diamond cubic Si (Fd-3m), Pt on Si's site next to S on Si's site, charge +1, spin 1/2, about C1 symmetry, nucleus: Si with 4 Si at 2.35 to 2.37 Å, 3.86 Å from the atom with the most spin, mean of 2 alike by r²SCAN on HSE06 geometries → net spin on the atom (in its Voronoi cell) 0.042 electrons
AlN, Au substituting for Al, charge +2, spin 1, about C3v symmetry, nucleus: Al with 4 N at 1.86 to 1.92 Å, 1.92 Å from the atom with the most spin, mean of 3 alike by HSE06 → net spin on the atom (in its Voronoi cell) -0.001 electrons, net s spin on the atom (in its PAW sphere) -0.001 electrons, net p spin on the atom (in its PAW sphere) -0.003 electrons, net d spin on the atom (in its PAW sphere) 0.002 electrons
quartz (O2Si) (No. 154), Ag substituting for Si, charge +1, spin 1, about C1 symmetry, nucleus: Si with 4 O at 1.59 to 1.70 Å, 1.7 Å from the atom with the most spin, mean of 2 alike by r²SCAN on HSE06 geometries (remark: a lower, rearranged state exists; may be spin-contaminated) → net spin on the atom (in its Voronoi cell) -0.011 electrons
HfO2 (No. 29), Ti–F defect pair (Ti_Hf–F_O), charge 0, spin 1/2, on the O site with 3 Hf at a mean 2.10 Å, about C1 symmetry, nucleus: Hf with 7 O at 2.04 to 2.23 Å, 3.33 Å from the atom with the most spin by HSE06 (remark: the electron may be partly the host's own) → net spin on the atom (in its Voronoi cell) 0.002 electrons, net d spin on the atom (in its PAW sphere) 0.001 electrons
rutile O2Sn (No. 136), Re substituting for Sn, charge +2, spin 1/2, about D2h symmetry, nucleus: Re with 6 O at 1.89 to 1.94 Å, part of the defect and with the most spin by DD-PBE0 on HSE06 geometries → net spin on the atom (in its Voronoi cell) 0.765 electrons
hexagonal La2O3 (No. 164), vacancy–Sr defect pair (V_O–Sr_La), charge 0, spin 1/2, on the O site with 6 La at a mean 2.73 Å, about Cs symmetry, nucleus: La with 7 O at 2.36 to 2.72 Å, 6.18 Å from the atom with the most spin by DD-PBE0 on HSE06 geometries → net spin on the atom (in its Voronoi cell) 0.001 electrons
diamond (C), substitutional Co, charge 0, spin 1/2, about C2v symmetry, nucleus: Co with 4 C at 1.73 to 1.75 Å, part of the defect and with the most spin by r²SCAN on HSE06 geometries → net spin on the atom (in its Voronoi cell) 0.506 electrons
baddeleyite (O2Zr), H–Si defect pair (H_i–Si_Zr), charge 0, spin 1/2, about C1 symmetry, nucleus: Si with 3 O at 1.63 to 1.66 Å and 1 Zr at 2.87 Å, part of the defect and with the most spin by PBEsol on HSE06 geometries (remark: this charge is never the stable one) → net spin on the atom (in its Voronoi cell) 0.361 electrons
cubic Y2O3 (Ia-3), Hf on Y's site next to Hf on Y's site, charge -1, spin 1/2, on the Y site with 6 O at a mean 2.28 Å and the Y site with 6 O at a mean 2.28 Å, about C1 symmetry, nucleus: Y with 6 O at 2.25 to 2.36 Å, 3.77 Å from the atom with the most spin by DD-PBE0 on HSE06 geometries → net spin on the atom (in its Voronoi cell) 0.153 electrons
4H-CSi, P–C defect pair (P_Si–C_Si), 4H polytype, charge 0, spin 1/2, on the quasi-cubic site of Si and the quasi-cubic site of Si, about C1 symmetry, nucleus: Si with 4 C at 1.88 to 1.90 Å, 2.68 Å from the atom with the most spin by PBEsol on HSE06 geometries (remark: this charge is never the stable one) → net spin on the atom (in its Voronoi cell) 0.033 electrons
rutile (O2Ti), F–F defect pair (F_O–F_O), charge +1, spin 1/2, about C1 symmetry, nucleus: F with 3 Ti at 2.12 to 2.14 Å, part of the defect, 4.06 Å from the atom with the most spin by r²SCAN on HSE06 geometries (remark: this charge is never the stable one) → net spin on the atom (in its Voronoi cell) 0.000 electrons
ordered Hf0.5Zr0.5O2 (No. 7), H–Ta defect pair (H_i–Ta_Hf), polar orthorhombic phase, Hf and Zr in alternate (001) planes, charge -1, spin 1/2, about C1 symmetry, nucleus: Hf with 7 O at 2.09 to 2.33 Å and 1 H at 2.44 Å, 3.43 Å from the atom with the most spin by DD-PBE0 on HSE06 geometries → net spin on the atom (in its Voronoi cell) 0.027 electrons
diamond-cubic Ge (Fd-3m), Mn on Ge's site, at the measured lattice, charge -1, spin 2, about Cs symmetry, nucleus: Ge with 4 Ge at 2.43 to 2.46 Å, 4.01 Å from the atom with the most spin, mean of 2 alike by r²SCAN on HSE06 geometries → net spin on the atom (in its Voronoi cell) 0.014 electrons
corundum (Al2O3), Y–Y defect pair (Y_Al–Y_Al), charge +1, spin 1/2, about C1 symmetry, nucleus: Y with 9 O at 2.03 to 2.88 Å, part of the defect, 2.51 Å from the atom with the most spin by DD-PBE0 on HSE06 geometries → net spin on the atom (in its Voronoi cell) -0.005 electrons
beta-N4Si3, Ag interstitial, charge -2, spin 1/2, about Cs symmetry, nucleus: Ag with 6 N at 2.55 to 2.89 Å and 5 Si at 2.63 to 2.92 Å, part of the defect, 2.7 Å from the atom with the most spin by PBEsol on HSE06 geometries (remark: this charge is never the stable one) → net spin on the atom (in its Voronoi cell) 0.141 electrons
HfSiO4 (I41/amd), Ti on Hf's site next to a vacancy of Hf, charge -1, spin 1/2, about C1 symmetry, nucleus: Ti with 7 O at 1.81 to 2.15 Å, part of the defect, 4.0 Å from the atom with the most spin by HSE06 (remark: this charge is never the stable one) → net spin on the atom (in its Voronoi cell) 0.000 electrons